Task: estimate the r2SCAN result for interstitial O in a stack of amorphous HfO2 and amorphous SiO2 between TiN(001) electrodes with 1.7 more O per nm² (10.5 Å from the electrode's outer plane at interface 1 (with the amorphous HfO2) and 1.7 Å from the boundary between the oxides, in the amorphous HfO2, 8.6×10¹³ per cm²) (remark: one site in one model; the defect moves or rebonds away from this site; includes a wider rearrangement of the stack; only one void was searched; not checked against measurements).
Answer: E_f(EF,electrode) relative to molecular O2 -5.63 eV

Task: estimate the HSE06 result for interstitial H in a stack of monoclinic HfO2(010) between Mo(110) electrodes with 5.6 more O per nm² (7.8 Å from the electrode's outer plane at interface 1, in the monoclinic HfO2, 9.4×10¹³ per cm²) (remark: one site in one model; only one void was searched; not checked against measurements).
Answer: E_f(EF,electrode) relative to molecular H2 1.34 eV

Task: estimate the PBEsol result for interstitial H in a stack of monoclinic HfO2(001) between Ti3AlC(001) electrodes (1.8 Å from the electrode's outer plane at interface 1, 7.5×10¹³ per cm²) (remark: one site in one model; not checked against measurements).
Answer: E_f(EF,electrode) relative to molecular H2 -0.70 eV

Task: estimate the r2SCAN result for C on O's site in a stack of amorphous Al2O3 between Ru(0001) electrodes (1.3 Å from the electrode's outer plane at interface 1, at a site bonded to 2 Al + 1 Ru, 10.5×10¹³ per cm²) (remark: one site in one model; the defect moves or rebonds away from this site; not checked against measurements).
Answer: formation energy at the electrode Fermi level, referenced to graphite and molecular O2 3.81 eV

Q: What does r2SCAN give for interstitial F in a stack of orthorhombic Hf0.5Zr0.5O2 between TiN(111) electrodes (distance to the outermost electrode plane 1.1 Å, interface 1, sheet density 6.3×10¹³ cm⁻²) (remark: one site in one model; not checked against measurements)?
A: The E_f(EF,electrode) relative to molecular F2 is -4.81 eV.

Q: What does LAK give for Cl_O in the TaN(001)/a-HfO2/TaN(001) stack (site coordinated to 3 Hf and 1 Ta, 2.0 Å from the electrode's surface plane at interface 1, 8.0×10¹³ cm⁻²) (remark: one site in one model; not checked against measurements)?
A: The formation energy with the electron reservoir at the electrode Fermi level and Cl2 and O2 molecules as the atomic reservoirs is 4.84 eV.

Q: What does HSE06 give for C_i in the Mo(110)-electrode/amorphous SiO2/Mo(110)-electrode stack with 1.8 nm⁻² of excess O (outer atomic plane of the electrode at interface 1, 8.9·10¹³ per square centimeter) (remark: one site in one model; includes a wider rearrangement of the stack; not checked against measurements)?
A: The formation energy at the electrode's Fermi level (against graphite) is -0.55 eV.

Task: estimate the PBEsol result for interstitial O in a stack of monoclinic HfO2(010) between W(110) electrodes with 5.6 more O per nm² (distance to the outermost electrode plane 1.3 Å, interface 2, sheet density 9.4×10¹³ cm⁻²) (remark: one site in one model; not checked against measurements).
Answer: E_f(EF,electrode) relative to molecular O2 -3.77 eV

Q: What does LAK give for interstitial O in a stack of monoclinic ZrO2(010) sandwiched between TiN(001) electrodes (electrode side of interface 1, 4.1 Å from the interface, 9.2×10¹³ /cm²) (remark: one site in one model; the defect moves or rebonds away from this site; only metastable here; not checked against measurements)?
A: The E_f(EF,electrode) relative to molecular O2 is 1.64 eV.

Task: estimate the r2SCAN result for V_O defect in a stack of a-Al2O3 sandwiched between TiN(001) electrodes, with added O at an areal density of 5.2 nm⁻² (distance to the outermost electrode plane 9.3 Å, interface 2, in am-Al2O3, coordination 4 Al, sheet density 8.6×10¹³ cm⁻²) (remark: one site in one model; includes a wider rearrangement of the stack; a lone defect's would differ; not checked against measurements).
Answer: E_f(EF,electrode) relative to molecular O2 3.94 eV, ΔE(O at this site → O interstitial inside the metal electrode), negative if downhill 5.44 eV and ΔE(O at this site + existing V_N in electrode → O on the N site), negative if downhill -0.92 eV

Task: estimate the PBEsol result for the F_O substitutional defect in the Pt(111)/m-HfO2(010)/Pt(111) heterostructure (site coordinated to 2 Hf and 1 Pt, 2.4 Å from the electrode's surface plane at interface 1, 9.4×10¹³ cm⁻²) (remark: one site in one model; not checked against measurements).
Answer: formation energy with the electron reservoir at the electrode Fermi level and F2 and O2 molecules as the atomic reservoirs -0.94 eV

Q: What does r2SCAN give for Al on Si's site in a stack of amorphous SiO2 between W(110) electrodes with 1.8 more O per nm² (distance to the outermost electrode plane 3.0 Å, interface 1, in am-SiO2, coordination 4 O, sheet density 8.8×10¹³ cm⁻²) (remark: one site in one model; includes another atom's leaving its site; includes a wider rearrangement of the stack; not checked against measurements)?
A: The formation energy at the electrode's Fermi level (against fcc Al and Si) is -2.13 eV.